Computed values

[a collision-limit estimate on PBE0-D3(BJ)] gas-phase reaction SiMe3(StBu) → SiMe3 + StBu (remark: not checked against measurements): log10(k∞,max/s⁻¹) at 200 °C = -20.5, log10(k∞,max/s⁻¹) at 300 °C = -13.5, log10(k∞,max/s⁻¹) at 400 °C = -8.6